DFT results

When FNNa (No. 14) is calculated with r²SCAN + spin-orbit coupling, the VB spin splitting is 0.00 meV, the valence-band spin-splitting coefficient α is 0.00 eV Å, the spin-orbit-induced spin splitting in the conduction band is 0.00 meV and the linear spin-splitting coefficient of the conduction band is 0.00 eV Å. When AsCa2CdP (No. 36) is calculated with r²SCAN+rVV10, the CBM effective mass is 0.37 m_e. We ran r²SCAN on As2Pd (No. 15) and found that its EFG Vzz (As) is -15.0 ×10²¹ V/m², its EFG asymmetry (As) is 0.50, its abs(CQ) for As is 113 MHz and its highest As NQR frequency is 58.6 MHz. When C12H16I3KMnO15 (No. 1) is calculated with r²SCAN+U+rVV10, the stiffness matrix element C45 is -0.3 GPa, the stiffness matrix element C46 is 1.3 GPa and the stiffness matrix element C56 is -2.1 GPa. We ran r²SCAN on Y2Mg5 (Ibam) and found that its spectral reflectance R(λ) at 450 nm is 51 %, its spectral reflectance R(λ) at 550 nm is 65 %, its spectral reflectance R(λ) at 633 nm is 70 % and its spectral reflectance R(λ) at 650 nm is 70 %. We ran r²SCAN+rVV10 on C13H10N2O4 (No. 4) and found that its CBM effective mass is 4.00 m_e. When Ca2Ir5Si4 (No. 69) is calculated with r²SCAN, the partial DOS of Ca 3d states at EF per eV and Ca atom is 0.31, the partial DOS of Ir 5d states at EF per eV and Ir atom is 0.34 and the partial DOS of Si 3p states at EF per eV and Si atom is 0.25. We ran r²SCAN+rVV10 on Br3Cl (P-1) and found that its EFG Vzz (Cl) is 34.4 ×10²¹ V/m², its EFG asymmetry (Cl) is 0.34, its abs(CQ) for Cl is 67.9 MHz and its highest Cl NQR frequency is 34.6 MHz. We ran r²SCAN on In3La3Mg (No. 12) and found that its ⟨q_Bader⟩(La) is 1.29 e, its ⟨q_Bader⟩(Mg) is 1.26 e and its ⟨q_Bader⟩(In) is -1.71 e. When K2AgI4 (P21/m) is calculated with r²SCAN+rVV10, the average Bader volume per K atom is 22.2 Å3, the average Bader volume per Ag atom is 23.3 Å3 and the average Bader volume per I atom is 49.7 Å3. When AgTi3Se6 (R-3) is calculated with r²SCAN, the shear modulus of elasticity is 24.2 GPa, the Young's modulus of elasticity is 61.7 GPa, the lateral contraction ratio ν is 0.27, the ρ_calc is 5.40 g/cc, the bulk modulus is 41.2 GPa and the universal anisotropy index (5G_V/GR + KV/KR − 6) is 1.9. Experiment gives Tl2Zn(SeO4)2·6H2O (P21/c) a refractive index of 1.6539 (at 589 nm, middle principal value) and a size of the birefringence of 0.0201 (monoclinic Tutton's salt, single crystal, at 589 nm). We ran r²SCAN shifted to the HSE06 gap on Tl2Zn(SeO4)2·6H2O (P21/c) and found that its long-wavelength refractive index is 1.69, its high-frequency relative permittivity is 2.86, its refractive index n (λ = 589 nm) is 1.72, its double refraction at long wavelengths is 0.008, its birefringence value (Δn) at λ = 589 nm is 0.008 and its νd is 39. We ran r²SCAN+rVV10 on GePuRbS4 (No. 2) and found that its V/N is 26.5 Å^3/atom. When Br2OSr2 (No. 72) is calculated with r²SCAN+rVV10, the ΔE_hull is 17 meV/atom, the cohesion energy is 4.64 eV per atom and the ρ_calc is 4.34 g/cc. When GaLaPt (No. 187) is calculated with r²SCAN, the unscreened intraband plasma energy is 4.60 eV, the lowest bare plasma energy over all polarisations is 4.32 eV, the energy of the lowest plasmon mode is 12.23 eV, the −Re(ε)/Im(ε) at a wavelength of 633 nm is 0.69, the solar absorptance αs (opaque) is 40 % and the VLT (10 nm film) is 45 %. We ran r²SCAN on Ga3LaMg5 (No. 63) and found that its Ga 4p orbital occupancy per atom is 3.4 and its Ga 4p-band center vs. EF (occupied states) is -2.03 eV.